Compound  Space group  Theory  Largest spin moment on one atom [μB]
CdFeNbO5  C2/c  PBE+U  4.220